PET-MAD corrected by r²SCAN, by classical dynamics run on triclinic Mg3Na4O10Sb2 in P1, element: Na, temperature: 600, vacancies: 2 finished: log10 of the Na tracer diffusion coefficient (or its upper bound) at 600 K with 2% Na vacancies, from MD with a DFT-corrected potential = -7.13 cm²/s, log Na-ion conductivity (or upper bound) at 600 K with 2% Na vacancies = -1.91 log₁₀ of S/cm, Arrhenius barrier E_act for Na diffusion at a vacancy fraction of 2% on Na sites, by MD with a DFT-corrected force field = 0.39 eV